Calculated properties

r2SCAN predicts that Sc6Ag5Sn (#71) has a second-order elastic constant C11 of 144 GPa, a second-order elastic constant C12 of 75.7 GPa, a second-order elastic constant C13 of 42.6 GPa, a second-order elastic constant C22 of 114 GPa, a second-order elastic constant C23 of 71.4 GPa and a second-order elastic constant C33 of 140 GPa.
r2SCAN+rVV10 predicts that LiTlHPO3 (#5) has a second-order elastic constant C11 of 32.2 GPa, a second-order elastic constant C12 of 22.0 GPa, a second-order elastic constant C13 of 22.0 GPa, a second-order elastic constant C22 of 60.2 GPa, a second-order elastic constant C23 of 26.0 GPa and a second-order elastic constant C33 of 59.4 GPa.
r2SCAN predicts that Y3Ge4 (#63) has a second-order elastic constant C44 of 50.7 GPa, a second-order elastic constant C55 of 66.2 GPa and a second-order elastic constant C66 of 57.2 GPa.
r2SCAN predicts that Nb7Mn6 (#166) has a second-order elastic constant C11 of 248 GPa, a second-order elastic constant C12 of 65.5 GPa, a second-order elastic constant C13 of 89.6 GPa, a second-order elastic constant C33 of 218 GPa, a second-order elastic constant C44 of 61.2 GPa and a second-order elastic constant C14 of 1.6 GPa.
r2SCAN gives La2RhCu (#11) a second-order elastic constant C44 of 8.0 GPa, a second-order elastic constant C55 of 12.8 GPa, a second-order elastic constant C66 of 23.9 GPa, a second-order elastic constant C15 of -3.8 GPa, a second-order elastic constant C25 of 3.6 GPa and a second-order elastic constant C35 of 0.6 GPa.
r2SCAN predicts that La2PtGe (#11) has a second-order elastic constant C44 of 33.2 GPa, a second-order elastic constant C55 of 22.7 GPa, a second-order elastic constant C66 of 35.0 GPa, a second-order elastic constant C15 of -2.3 GPa, a second-order elastic constant C25 of -7.8 GPa and a second-order elastic constant C35 of -12.4 GPa.
r2SCAN gives MgPdAl (#74) a second-order elastic constant C44 of 64.1 GPa, a second-order elastic constant C55 of 68.3 GPa and a second-order elastic constant C66 of 44.5 GPa.
r2SCAN+U predicts that Cu2Mn(AsO4)2 (#2) has a second-order elastic constant C11 of 159 GPa, a second-order elastic constant C12 of 82.8 GPa, a second-order elastic constant C13 of 64.9 GPa, a second-order elastic constant C22 of 118 GPa, a second-order elastic constant C23 of 70.0 GPa and a second-order elastic constant C33 of 231 GPa.
r2SCAN predicts that Ta2NiGe (P-1) has a second-order elastic constant C45 of 4.7 GPa, a second-order elastic constant C46 of -2.5 GPa and a second-order elastic constant C56 of -10.0 GPa.
r2SCAN predicts that Ni3V2S8 (#55) has a second-order elastic constant C44 of 18.2 GPa, a second-order elastic constant C55 of 29.1 GPa and a second-order elastic constant C66 of 43.6 GPa.
r2SCAN gives YCo2GaC (Cmcm) a second-order elastic constant C11 of 222 GPa, a second-order elastic constant C12 of 83.1 GPa, a second-order elastic constant C13 of 119 GPa, a second-order elastic constant C22 of 244 GPa, a second-order elastic constant C23 of 71.4 GPa and a second-order elastic constant C33 of 253 GPa.
r2SCAN predicts that CeIrGe (#62) has a second-order elastic constant C44 of 53.5 GPa, a second-order elastic constant C55 of 33.6 GPa and a second-order elastic constant C66 of 40.4 GPa.